Simulation summary

| compound | space group | method | result |
|---|---|---|---|
| lanthanum platinum silicide (LaPt3Si) | I4mm | r²SCAN | electronic density of states N(EF) with SO coupling 0.59 per eV per atom; cohesive energy per atom with spin-orbit coupling (SOC) 5.92 eV per atom |
| Sr2Ni16Al intermetallic | R3m | r²SCAN | principal component of the electric field gradient at the aluminum site 0.25 ×10²¹ V/m²; quadrupole asymmetry parameter for aluminum 0.00; magnitude of e²qQ/h at the Al site 0.877 MHz; highest zero-field quadrupole resonance frequency of the Al nuclei 0.263 MHz |
| YRh2Ga3 intermetallic | P6/mmm | r²SCAN | product of resistivity and electron mean free path along the least favourable axis 18.8 ×10⁻¹⁶ Ω m² |
| barium bismuth copper selenide (BaBiCuSe3) | P2_1/m | r2SCAN+rVV10 shifted to the HSE06 gap | theoretical absorption edge offset above Eg 0.63 eV; direct absorption edge (α = 10 μm⁻¹) 2.80 eV; α_dir(589 nm) 0.72 per μm; ideal solar cell efficiency η (thickness L = 0.5 μm, direct absorption) 15.7 % |
| Y2Pd2Cu intermetallic | Immm | r²SCAN | Im ε_inter at ħω = 3 eV 8.8; Im ε_inter at ħω = 5 eV 7.0 |
| BaAu intermetallic | Cmcm | r²SCAN | lightness (L*) 69; colour parameter a* 9; CIELAB b* 20; C* (CIELAB color) 22 |
| KEu(SO4)F | P-1 | r²SCAN | S 3p electron count per atom (filled states) 1.2; occupied S 3p band centre relative to the VBM -10.86 eV; O 2p electron count per atom (filled states) 4.7; occupied O 2p band centre relative to the VBM -7.35 eV; F 2p electron count per atom (filled states) 5.6; occupied F 2p band centre relative to the VBM -6.76 eV |
| titanium telluride (Ti5Te8) | C2/m | r2SCAN+rVV10 | average Ti Bader charge 1.42 e; average Te Bader charge -0.88 e |
| C10H13ClN2O3S | P2_1 | r2SCAN+rVV10 shifted to the HSE06 gap | direct absorption edge (α = 1 μm⁻¹) 4.94 eV; theoretical absorption edge offset above Eg 0.17 eV; direct absorption edge (α = 10 μm⁻¹) 4.98 eV; α_dir(589 nm) 0.00 per μm; ideal solar cell efficiency η (thickness L = 0.5 μm, direct absorption) 0.0 % |
| YTiF7 | P21/c | r²SCAN | me* along b 11 m₀; effective electron mass at 3° to the c direction 28 m₀ |
| SrLa7Cu3ZnO16 | P1 | r²SCAN | Zn 3d electron count per atom (filled states) 9.9; occupied Zn 3d band centre relative to the VBM -5.71 eV; O 2p electron count per atom (filled states) 4.9; occupied O 2p band centre relative to the VBM -2.84 eV |
| thallium ruthenium fluoride (Tl2RuF6) | C2/m | r²SCAN | magnetic moment 0.00 μB/atom |
| C8H12Cl3N5Os | C2/c | r2SCAN+rVV10 | heat of formation -0.16 eV per atom |
| cesium rubidium ruthenium fluoride (Cs2RbRuF6) | Fm-3m | r²SCAN | effective valence band density of states (300 K) 2.8e+21 cm^-3; separation of the two highest valence bands in the VBM spin channel 0.00 eV; magnitude of the VBM offset between spin channels 0.38 eV |
| SrAuAl6 intermetallic | P4/mmm | r²SCAN | heat of formation -0.34 eV per atom |
| Ca2SF2 | P-3m1 | r²SCAN | B/G 1.70; longitudinal elastic wave velocity (vl) 6.71 km/s; speed of sound (transverse waves) 3.86 km/s; mean sound speed 4.28 km/s; θ_Debye 493 K; minimum lattice thermal conductivity 1.2 W m⁻¹ K⁻¹ |